Simulation summary

HSE06 predicts that a boron-for-silicon substitution (site 2 of 11) in ordered Sn0.0625Si0.9375 (#25) (1-in-30 replacement) has a computed widest DOS gap near the Fermi level EF of 0.578 eV and a computed HOMO-LUMO energy gap ΔEHL of 0.000 eV.
HSE06 predicts that the (0001) surface of Mo3InS3 (P63/m) (8.8 Å film) has a workfunction of 4.60 eV.
r2SCAN predicts that a (100)-oriented surface of HfAu5 (#12) (13.2 Å thick) has a surface energy per unit area of 1.12 J/m2.
BEEF-vdW predicts that a (11-20)-oriented surface of CoNi2Cu (#166) (3.7 Å thick) (remark: doubtful: it includes the strain energy of another functional's geometry) has a surface energy per unit area of 2.08 J/m2.
r2SCAN gives a slab model of the (010) surface of Hf2Co2Zn (thickness ≈ 10 Å, indices referred to the ordered cell, Ni substituted for the outermost Co) a computed electronic band gap of 0.00 eV.
HSE06 predicts that SrCaMnBiO6 (Cm) has a largest on-site spin moment of 3.208 μB.
SCAN+rVV10 gives the (101) surface of NbPd (P4/mmm) (13.8 Å film) a surface energy per unit area of 2.38 J/m2.
PBEsol+DMFT predicts that ZrCoGe (P4/nmm) has a largest local d moment surviving at long times in the paramagnet of 0.252 μB, a max. instantaneous d moment of 1.431 μB and a quasiparticle mass enhancement of 1.284.
HSE06 gives a neutral iridium antisite on the zinc site (14-fold site) in Ir4Zn3Si (#139) (32-atom simulation cell, with respect to the elemental phases) (remark: doubtful: it includes the strain energy of another functional's geometry) a formation energy of 1.78 eV.
r²SCAN+SOC gives a bismuth-for-tin substitution (next to 2 S and 4 Te) in TiSn3S4Te4 (#5) (1-in-6 replacement) (remark: doubtful: it includes the strain energy of another functional's geometry) a substitutional energy of 0.40 eV.
OFR2 gives La2FeCoCGe2 (#8) (remark: doubtful: it includes the strain energy of another functional's geometry) a formation energy of -0.63 eV/atom.
SG4 gives ScNi6Si6 (#162) a D(E) averaged from about 0.4 eV below to about 0.4 eV above EF of 0.528 states/eV per atom.
rVV10 gives a sheet of CrSeI (Pmmn) (3 layers) (remark: doubtful: the gap is so narrow that the bands may be crossed or inverted) a computed electronic band gap of 0.10 eV.
MGGAC predicts that B substituting for C (next to 6 Hf) in Hf2ZrC2N (P3m1) (5.56% B) has a D(E) averaged from about 0.4 eV below to about 0.4 eV above EF of 0.147 states/eV per atom.
PBEsol+DMFT gives a (010)-oriented surface of CrFe2Rh3 (#65) (11.2 Å thick) a computed electronic band gap of 0.00 eV.
r2SCAN gives a (100)-oriented surface of Mg3Si2 (#96) (5.2 Å thick) a workfunction of 3.83 eV.